Computed values

Crystal & Space group & Method & Largest coupling of a shear thickness vibration [%] & Largest transverse coefficient e31,f of a clamped film [C/m²] & Largest harvesting figure e31,f²/ε [GPa] \\
\hline
α-Na3PO4 & P-421c & DFT-r2SCAN & 6.3 & 0.57 & 4.5 \\